Computed values

Formula	Symmetry	Functional	Mean interband ε2 from 800 to 2500 nm
SnHf$_2$P	R3m, no. 160	r²SCAN	27
SrMg3Si3	Cmcm	r²SCAN	8.9
Hf2AlSi	Amm2	r²SCAN	19
RuTa$_2$Ti	I4/mmm, no. 139	r²SCAN	35
Ga$_5$CoY$_3$	P$\bar{6}$2m, no. 189	r²SCAN	27
Ga$_2$Cu$_2$ScCa	P$\bar{3}$m1, no. 164	r²SCAN	17
TaRuPt2	P4/mmm	r²SCAN	32
niobium diselenide	R$\bar{3}$m, no. 166	r2SCAN+rVV10	14